| compound | symmetry | system | theory | remark | result |
|---|---|---|---|---|---|
| glassy In2O3 | - | one H2O molecule, deepest energy well in a single cell, centered 2.03 Å from the closest atom of the undisturbed matrix, with a closest contact of 1.31 Å between H and O | r2SCAN on r2SCAN+rVV10 geometries | not checked against measurements; a learned potential made the glass; bonds of the glass change; for the intact gas, which may also react with the glass; the energy may include a settling of the glass | solution energy (from the free gas, negative if bound) 0.13 eV |
| tetragonal Ta4N5 | No. 87 | interstitial Ni atom (Ni(i)) | r2SCAN | not checked against measurements | solution energy (against bulk Ni) 2.18 eV |
| an extra Hf atom in amorphous Si3N4 | - | charge +4, Fermi level at mid-gap, mean over cells' lowest sites | PBEsol on r2SCAN geometries | not checked against measurements; a learned potential made the glass; the guest binds to a flaw of the glass in some cells | solution energy (against bulk Hf) 2.17 eV; solution energy (against a free Hf atom) -4.89 eV |
| glassy GeS2 | - | one HCl molecule, deepest energy well in a single cell, centered 3.56 Å from the closest atom of the undisturbed matrix, with a closest contact of 2.33 Å between H and S | r2SCAN on r2SCAN+rVV10 geometries | not checked against measurements; a learned potential made the glass; for the intact gas, which may also react with the glass | solution energy (from the free gas, negative if bound) -0.26 eV |
| Al | Fm-3m | I trapped at a vacancy, I next to 12 Al, including the vacancy's formation, I taken from HI with release of H2 | r2SCAN | not checked against measurements | solution energy (without zero-point energy) 3.36 eV; solution energy (with zero-point energy) 3.37 eV |
| cubic AuAl2 | No. 225 | interstitial He atom (He(i)), ground-state configuration, 8 Al and 6 Au around He, gaseous He as reservoir | r2SCAN+rVV10 on rescaled r2SCAN geometries | not checked against measurements | solution energy (without zero-point energy) 1.05 eV; solution energy (with zero-point energy from r2SCAN) 1.14 eV |
| Al3Sc | Pm-3m | K on Al's site, rich limits set by the pure elements or spontaneous vacancies, ignoring other compounds | RPBE on r2SCAN geometries | not checked against measurements | solution energy (Al-rich, K from bulk K) 4.22 eV; solution energy (Sc-rich, K from bulk K) 3.64 eV |
| hexagonal TaSi2 | No. 180 | bound S–vacancy pair, with the vacancy on the Ta site,, S coordination: 5 Si + 1 Ta, vacancy E_f included, S ref.: H2S with H2 evolved, Ta ref.: pure element | PBEsol on rescaled r2SCAN geometries | not checked against measurements | solution energy (without zero-point energy) 4.41 eV; solution energy (with zero-point energy from r2SCAN) 4.32 eV |
| hexagonal Ta5N6 | No. 193 | Mo on the Ta site (Mo(Ta)), lowest-energy inequivalent site | r2SCAN | not checked against measurements; the ideal crystal is unstable in this method | solution energy (against bulk Mo and bulk Ta) 1.17 eV |
| cubic NiSi2 | No. 225 | Sc on the Si site (Sc(Si)), rich limits from the elemental reference phases or the onset of spontaneous vacancy formation, neglecting secondary compound phases | r2SCAN | not checked against measurements | solution energy (Ni-rich, Sc from bulk Sc) -0.85 eV; solution energy (Si-rich, Sc from bulk Sc) -0.68 eV |
| Sn atom inserted into amorphous Ta2O5 | - | net charge +2, Fermi energy at midgap, cell average over ground-state sites | PBEsol on r2SCAN geometries | not checked against measurements; a learned potential made the glass; the glass settled further in some cells | solution energy (against bulk Sn) -1.17 eV; solution energy (against a free Sn atom) -4.73 eV |
| trigonal Ni2Al3 | No. 164 | interstitial I atom (I(i)), lowest-energy site, I referenced to HI with H2 as by-product | RPBE on rescaled r2SCAN geometries | not checked against measurements; the lowest interstitial has a host atom off its site, which may take a high barrier to reach; in the undisturbed crystal it would dissolve less, bind to vacancies much more strongly and perhaps move faster | solution energy (without zero-point energy) 4.42 eV; solution energy (with zero-point energy from r2SCAN) 4.43 eV |
| Ir atom inserted into amorphous La2O3 | - | net charge +2, Fermi energy at midgap, cell average over ground-state sites | HSE06 on r2SCAN geometries | not checked against measurements; a learned potential made the glass; the glass settled further in some cells | solution energy (against a free Ir atom) -5.37 eV |
| V2AlC | P63/mmc | interstitial Rh | RPBE on r2SCAN geometries | not checked against measurements | solution energy (against bulk Rh) 1.92 eV |
| cubic ScAl | No. 221 | bound S–vacancy pair, with the vacancy on the Sc site,, S coordinated by 7 Sc and 3 Al, one Al displaced from its site onto the Sc sublattice, vacancy formation energy included, S from H2S with H2 as by-product, removed Sc referenced to elemental Sc | r2SCAN | not checked against measurements | solution energy (without zero-point energy) 0.51 eV; solution energy (with zero-point energy) 0.41 eV |
| TiC | Fm-3m | Ta on Ti's site, rich limits set by the pure elements or spontaneous vacancies, ignoring other compounds | r2SCAN | not checked against measurements | solution energy (Ti-rich, Ta from bulk Ta) -1.36 eV; solution energy (C-rich, Ta from bulk Ta) -2.16 eV |